## gaseous InBr3(NHMe2), name: tribromo(dimethylamine)indium
ωB97M-V//ωB97X-D3(BJ) results
remark: not checked against measurements
vertical ionization energy: 10.10 eV
adiabatic ionisation potential (AIP) for forming the cation as weakly bound fragments: 9.10 eV
vertical electron affinity: 0.16 eV
adiabatic electron affinity: 1.51 eV
anion vertical electron detachment energy (VEDE): 2.62 eV

## gaseous c-C3H6, name: cyclopropane
PBE0-D3(BJ)//ωB97X-D3(BJ) results
vertical ionization energy: 10.78 eV
adiabatic ionization energy (AIE): 9.67 eV

## gaseous IrO2F, name: fluorodioxoiridium
ωB97M-V//ωB97X-D3(BJ) results
remark: not checked against measurements; the double hybrid and the other functionals disagree
vertical ionization energy: 11.14 eV

## gaseous PS, name: phosphorus monosulfide
r²SCAN-D4//ωB97X-D3(BJ) results
remark: not checked against measurements
vertical ionization energy: 8.15 eV
adiabatic ionization energy (AIE): 8.11 eV
vertical electron affinity: 1.49 eV
adiabatic electron affinity: 1.70 eV
anion vertical electron detachment energy (VEDE): 1.78 eV

## gaseous SiMe2(OEt)2, name: diethoxydimethylsilane
r²SCAN-D4//ωB97X-D3(BJ) results
remark: not checked against measurements
vertical ionization energy: 9.12 eV
adiabatic ionization energy (AIE): 8.77 eV

## gaseous AlCpH2, name: (cyclopentadienyl)dihydridoaluminium
r²SCAN-D4//ωB97X-D3(BJ) results
remark: not checked against measurements
vertical ionization energy: 8.20 eV
adiabatic ionization energy (AIE): 8.03 eV

## gaseous In(NH2), name: amidoindium
r²SCAN-D4//ωB97X-D3(BJ) results
remark: not checked against measurements
vertical ionization energy: 8.50 eV
adiabatic ionization energy (AIE): 7.86 eV

## gaseous InMe2(SH), name: dimethyl(sulfanyl)indium
r²SCAN-D4//ωB97X-D3(BJ) results
remark: not checked against measurements
vertical ionization energy: 8.98 eV
adiabatic ionization energy (AIE): 8.48 eV
adiabatic electron affinity: 0.71 eV
anion vertical electron detachment energy (VEDE): 1.45 eV

## gaseous La(iPr-fmd), name: (N,N'-diisopropylformamidinato)lanthanum
B2GP-PLYP-D3(BJ)//ωB97X-D3(BJ) results
remark: not checked against measurements; a ground state's spin is unsure
vertical ionization energy: 4.57 eV
adiabatic ionization energy (rearranged cation): 4.52 eV

## gaseous Nb(OEt), name: ethoxoniobium
B2GP-PLYP-D3(BJ)//ωB97X-D3(BJ) results
remark: not checked against measurements
vertical ionization energy: 6.40 eV
adiabatic ionization energy (AIE): 5.87 eV

## gaseous Pt(CO)2(NCMe), name: (acetonitrile)dicarbonylplatinum
PBE0-D3(BJ)//ωB97X-D3(BJ) results
remark: not checked against measurements
vertical ionization energy: 8.14 eV
adiabatic ionization energy (AIE): 7.22 eV
adiabatic electron affinity EA_ad (anion fragments into a weakly bound complex): 1.10 eV
negative-ion vertical detachment energy (ion made up of loosely held fragments): 1.58 eV

## gaseous SiHMe2Cl, name: chlorodimethylsilane
CCSD(T)//ωB97X-D3(BJ) results
remark: not checked against measurements
vertical ionization energy: 10.97 eV
adiabatic ionization energy (AIE): 10.17 eV

## gaseous FeMe, name: methyliron
ωB97M-V//ωB97X-D3(BJ) results
remark: not checked against measurements
vertical ionization energy: 7.21 eV
adiabatic ionization energy (AIE): 7.21 eV
vertical electron affinity: 0.60 eV
adiabatic electron affinity: 0.68 eV
anion vertical electron detachment energy (VEDE): 0.73 eV

## gaseous CH4, name: methane
r²SCAN-D4//ωB97X-D3(BJ) results
remark: this method's mean absolute error is over its lab check's limit
vertical ionization energy: 13.98 eV

## gaseous GeH3(CF3), name: (trifluoromethyl)germane
B2GP-PLYP-D3(BJ)//ωB97X-D3(BJ) results
remark: not checked against measurements
vertical ionization energy: 11.92 eV
adiabatic ionization energy (AIE): 10.47 eV

## gaseous RhHCl2, name: dichlorohydridorhodium
B2GP-PLYP-D3(BJ)//ωB97X-D3(BJ) results
remark: not checked against measurements; a ground state's spin is unsure
vertical ionization energy: 9.72 eV
adiabatic ionization energy (rearranged cation): 8.88 eV
vertical electron affinity: 3.43 eV
adiabatic electron affinity: 3.56 eV

## gaseous W(C2H4)(CO)4, name: tetracarbonyl(ethylene)tungsten
PBE0-D3(BJ)//ωB97X-D3(BJ) results
remark: not checked against measurements
vertical ionization energy: 7.95 eV
adiabatic ionization energy (AIE): 7.84 eV
vertical electron affinity: 1.15 eV
adiabatic electron affinity: 1.76 eV
anion vertical electron detachment energy (VEDE): 2.32 eV

## gaseous BH(PH3), name: hydrido(phosphine)boron
CCSD(T)//ωB97X-D3(BJ) results
remark: not checked against measurements
vertical ionization energy: 7.29 eV
adiabatic ionization energy (AIE): 6.99 eV
adiabatic electron affinity: 0.49 eV
anion vertical electron detachment energy (VEDE): 0.69 eV

## gaseous LuMe2, name: dimethyllutetium
PBE0-D3(BJ)//ωB97X-D3(BJ) results
remark: not checked against measurements
vertical ionization energy: 6.05 eV
adiabatic ionization energy (AIE): 5.96 eV
vertical electron affinity: 0.82 eV
adiabatic electron affinity: 0.87 eV
anion vertical electron detachment energy (VEDE): 0.88 eV

## gaseous TiH4, name: titanium tetrahydride
ωB97M-V//ωB97X-D3(BJ) results
remark: not checked against measurements
vertical ionization energy: 11.29 eV
vertical electron affinity: 1.40 eV
adiabatic electron affinity: 1.79 eV
anion vertical electron detachment energy (VEDE): 2.04 eV

## gaseous RhCp(PF3), name: (cyclopentadienyl)(trifluorophosphine)rhodium
PBE0-D3(BJ)//ωB97X-D3(BJ) results
remark: not checked against measurements; a ground state's spin is unsure
vertical ionization energy: 7.03 eV
adiabatic ionization energy (AIE): 6.72 eV
vertical electron affinity: 1.26 eV
adiabatic electron affinity: 1.77 eV

## gaseous Si(O)HBr, name: bromohydridooxosilicon
ωB97M-V//ωB97X-D3(BJ) results
vertical ionization energy: 10.93 eV

## gaseous Hf(NH2), name: amidohafnium
ωB97M-V//ωB97X-D3(BJ) results
remark: not checked against measurements; spin-contaminated
vertical ionization energy: 6.36 eV
adiabatic ionization energy (AIE): 6.25 eV

## gaseous NH2F, name: fluoroamine
CCSD(T)//ωB97X-D3(BJ) results
vertical ionization energy: 11.51 eV

## gaseous TaF, name: tantalum monofluoride
r²SCAN-D4//ωB97X-D3(BJ) results
remark: not checked against measurements; includes a large, rough spin-orbit shift
vertical ionization energy: 7.38 eV
adiabatic ionization energy (AIE): 7.33 eV
vertical electron affinity: 0.74 eV
adiabatic electron affinity: 0.79 eV
anion vertical electron detachment energy (VEDE): 0.89 eV

## gaseous PhEt, name: ethylbenzene
PBE0-D3(BJ)//ωB97X-D3(BJ) results
vertical ionization energy: 8.73 eV
adiabatic ionization energy (AIE): 8.50 eV

## gaseous AlH(SMe), name: hydrido(methanethiolato)aluminium
B2GP-PLYP-D3(BJ)//ωB97X-D3(BJ) results
remark: not checked against measurements
vertical ionization energy: 7.66 eV
adiabatic ionization energy (AIE): 6.87 eV
vertical electron affinity: 1.01 eV
adiabatic electron affinity: 1.41 eV
anion vertical electron detachment energy (VEDE): 1.72 eV

## gaseous WO2Cl, name: chlorodioxotungsten
ωB97M-V//ωB97X-D3(BJ) results
remark: not checked against measurements
vertical ionization energy: 10.11 eV
adiabatic ionization energy (AIE): 9.59 eV
vertical electron affinity: 2.45 eV
adiabatic electron affinity: 2.63 eV
anion vertical electron detachment energy (VEDE): 2.74 eV

## gaseous CMe4, name: neopentane
B2GP-PLYP-D3(BJ)//ωB97X-D3(BJ) results
vertical ionization energy: 11.18 eV
adiabatic ionization energy (AIE): 9.93 eV

## gaseous BHEt, name: ethylhydridoboron
r²SCAN-D4//ωB97X-D3(BJ) results
remark: not checked against measurements
vertical ionization energy: 8.03 eV

## gaseous AlCl(SMe), name: chloro(methanethiolato)aluminium
ωB97M-V//ωB97X-D3(BJ) results
remark: not checked against measurements
vertical ionization energy: 8.05 eV
adiabatic ionization energy (AIE): 7.14 eV
vertical electron affinity: 1.61 eV
adiabatic electron affinity: 2.18 eV
anion vertical electron detachment energy (VEDE): 2.55 eV

## gaseous SiF3(NEtMe), name: (ethylmethylamino)trifluorosilane
ωB97M-V//ωB97X-D3(BJ) results
remark: not checked against measurements
vertical ionization energy: 9.40 eV
adiabatic ionization energy (AIE): 8.80 eV